Q: What does r²SCAN+rVV10 give for monoclinic YErNCl3 (#12)?
A: The hole mass (along b) is 0.87 m_e.

Q: What does DFT (r2SCAN) give for tetragonal Tl5IF8 (#82)?
A: The volume is 21 Å³ per atom.

Q: What does r²SCAN+rVV10 give for AuAlS2 (Pccm)?
A: The mean Bader charge (Au) is 0.15 e, the mean Bader charge (Al) is 2.33 e and the mean Bader charge (S) is -1.24 e.

Q: What does DFT (r2SCAN) give for hexagonal WHf2B6 (#191)?
A: The states at the Fermi level per eV per atom of its element (Hf 5d) is 0.37, the states at the Fermi level per eV per atom of its element (W 5d) is 0.94 and the states at the Fermi level per eV per atom of its element (B 2p) is 0.093.